Simulation summary

MACE-MPA-0 (machine-learned potential) predicts that Sc3Se2Si (space group C2/c) has an enthalpy of formation of -1.37 eV per atom.
r²SCAN predicts that Al6MnSn2 (space group P-62m) has an enthalpy of formation of 0.07 eV per atom.
SevenNet-0 (machine-learned potential) gives FePS4 (space group C2/m) (remark: doubtful: it includes the strain energy of another functional's geometry) an enthalpy of formation of -0.13 eV per atom.
SevenNet-0+D3(BJ) (machine-learned potential) gives C26H16S2 (space group P2/c) (remark: doubtful: it relaxed to a cell whose proportions differ from the given one's by over 8%) an enthalpy of formation of -0.04 eV per atom.